Simulation summary

At the r2SCAN-L level, alpha-cristobalite SiO2 (space group P4_12_12, tetragonal) (+3% [001] uniaxial strain) shows a strain energy per atom of 0.298 meV atom⁻¹ and a uniaxial stress (tension positive) of 1.296 GPa.
According to SCAN+rVV10, Cd2HgZnSe3S (space group Pmm2, orthorhombic) has a calculated bandgap of 0.5 eV.
According to AM05, WMoPt2 (space group P4/mmm, tetragonal) has a density of states within about 0.2 eV of the Fermi energy of 0.823 states/eV per atom and an average Fermi velocity of 3.182 10⁵ m/s.
According to HSE06, NbTi2AlB (space group P4/mmm, tetragonal) has a lowest Γ-point phonon frequency excluding acoustic modes (imaginary reported as negative) of 171.4 cm^-1.
According to optB88-vdW, AgGaTe2 (space group I-42d, tetragonal) (remark: doubtful: the gap is so narrow that the bands may be crossed or inverted) has a calculated minimum direct energy gap of 0.016 eV. Experimentally, AgGaTe2 (I-42d) has a band gap of 1.32 eV (chalcopyrite, direct).
At the PBEsol level, TaMoSi2C4 (space group P3m1) (at 4 GPa) shows a volume of 12 Å³/atom.
According to HSE06+BSE, Br3F (space group Cmc2_1, orthorhombic) (P = 6 GPa) has an E_b (lowest direct exciton) of 0.788 eV.
According to PET-OMAD-S (machine-learned potential), YInGe2O7 (space group C2, monoclinic) (biaxially strained by -1% in the (001) plane) has a strain energy per atom of 1.449 meV atom⁻¹ and a ⟨σ_∥⟩ (tension positive) of -1.756 GPa.
At the PBEsol level, HgSn2ZnS4 (space group C2/m) (remark: doubtful: the gap is so narrow that the bands may be inverted) shows a harmonic mean of the directional hole effective masses of 0.287 m₀.
According to PBEsol, Hf2VIrO8 (space group Cmm2) has a bulk modulus K of 238 GPa.
At the r2SCAN level, In3Al2As5 (space group R3m) (+3% uniaxial strain along [0001]) shows a calculated minimum direct energy gap of 0.461 eV.
According to HSE06, Y4Au3Li (space group P4/mmm) (remark: without LO-TO splitting) has a highest optical phonon frequency at Γ of 332 cm^-1.